DFT results

CrGe2 in P6222 (on the lattice of CrSi2) was studied in r2SCAN, where its lowest optical phonon at the zone centre (negative if imaginary) equals 152.1 cm⁻¹. Within r2SCAN, orthorhombic Sc₂Ni₂Si in Immm, #71 (-0.75% biaxial strain parallel to (001)) is found to have a lattice constant a of 3.880 Å, a lattice constant b of 4.933 Å, a lattice constant c of 7.917 Å, a density of 5.159 g/cm³, a mean distance to the nearest neighbour of 2.478 Å and a shortest distance from Ni to its first shell of neighbours of 2.321 Å. Within PBEsol, tetragonal SnGe₂SiSe₈ in P4̄, #81 is found to have a hole mass (harmonic mean over directions) of 0.424 m_e, a shear modulus (Hill average) of 10.86 GPa, a Young's modulus (Hill average) of 27.07 GPa, an elastic constant C11 of 33.04 GPa and an elastic constant C12 of -0.06 GPa. tetragonal Sr₃Sc₂O₇ in I4/mmm, #139 was studied in MACE-MPA-0 (machine-learned potential), where its formation energy equals -2.92 eV per atom.